Computed values

[rev-vdW-DF2] SiCl₂SiCl₃* dissociation into SiCl₃* and SiCl₂* on the Ni/Si-terminated NiSi(111) surface (remark: not checked against measurements): reaction energy for separately adsorbed reactants and products = -0.80 eV
[transition-state theory on r2SCAN+rVV10] a-SiO₂ slab with 4.1 surface OH per nm², reaction O-H* + HfCl4 → O-HfCl3* + HCl at a full inhibitor layer of butylphosphonic acid (bound by BuPO3H2 + OH* → PC4H10O3* + H2O; 3.4 per nm²), 1.45 nm² supercell, gas pressure 10 Pa (remark: not checked against measurements; an unconfirmed saddle; one patch of a glass that a learned potential made; the separated products may be too high; the slab has a lower form; with estimated vibrations): log10 of the net rate per site in s⁻¹ at 150 °C, ignoring competing reactions = -17.0, log10 of the net rate per site in s⁻¹ at 250 °C, ignoring competing reactions = -11.4, log10 of the net rate per site in s⁻¹ at 350 °C, ignoring competing reactions = -7.6
[scalar-relativistic r2SCAN] isolated neutral Ne–Tl atom pair, lowest-lying state found, rV(r)/(Z_1Z_2) in atomic units (remark: not checked against measurements; lacks spin-orbit coupling, which matters here): interatomic screening function at 2.6 Å separation = 2.68e-05, interatomic screening function at 2.8 Å separation = 8.3e-06, interatomic screening function at 3 Å separation = -1.57e-07
[r2SCAN + harmonic transition-state theory] a Si dangling bond (backed by two Ge and one Si) near the interface of HfO2/SiO2 on Si0.75Ge0.25(001) strained to Si, 0.6 Å into the Si0.75Ge0.25 from interface 4, the lower (001) face of Si0.75Ge0.25 against SiO2, total charge 0, reaction: Si-H + H′2 → Si-H′ + HH′ (remark: one path at one site in one model; only H's modes are counted; no tunnelling; the same calculation in HSE06 missed its lab check): kH/kD for the forward reaction at 125 °C = 4.5, kH/kD for the forward reaction at 400 °C = 2.8, kr,H/kr,D at 125 °C = 4.5, kr,H/kr,D at 400 °C = 2.8